{"formula": "LiNbO3-type zinc metagermanate", "sg": "R3c", "case": "Co_Zn, 1 in every 8 substituted", "xc": "DFT (r2SCAN)", "M_tot per cell [μ_B]": 3, "largest single-site spin moment (m_max) [μ_B]": 2.589}
{"formula": "MgCdZn2O4", "sg": "Cmmm", "case": "neutral Cd vacancy, 32-atom cell", "xc": "BEEF-vdW", "M_tot per cell [μ_B]": 1.92, "largest single-site spin moment (m_max) [μ_B]": 0.135}